Calculated properties

HfO₂ in the polar orthorhombic Pca2_1 structure with Ta replacing 12.5% of the cations and 3.12% of the cation sites left empty for charge compensation (cell and ions relaxed to zero stress, single Hf₂₇Ta₄O₆₄ SQS cell, single-domain state, 1 along the long axis, 3 along P measured from the fluorite phase) was studied in DFT (r2SCAN) (remark: not checked against measurements), where its elastic modulus C11 equals 349 GPa, its elastic modulus C22 equals 382 GPa, its elastic modulus C33 equals 381 GPa, its elastic modulus C23 equals 121 GPa, its elastic modulus C13 equals 97 GPa and its elastic modulus C12 equals 127 GPa.